Calculated properties

Calculations on In on C's site in C (Fd-3m) (charge 0, spin 1/2, about C3v symmetry, nucleus: C with 4 C at 1.52 to 1.54 Å, 3.66 Å from the atom with the most spin, mean of 3 alike) with DD-PBE0 on HSE06 geometries yield a carbon-13 contact hyperfine coupling of 6.40 MHz, a ¹³C anisotropic hyperfine parameter b (A∥ = a + 2b) of 1.66 MHz and a site spin magnetisation (Voronoi-cell integration) of 0.010 electrons.